| Compound | Case | Method | Remark | Interlayer shear frequency ωS in the rigid-layer model [1/cm] | Rigid-layer compressional mode frequency [1/cm] |
|---|---|---|---|---|---|
| AbC BcA-stacked parallel MgBr2 bilayer | site letters run upward through the stack, cations lowercase and anions uppercase | optB86b-vdW | not checked against measurements | 14.2 | 31.8 |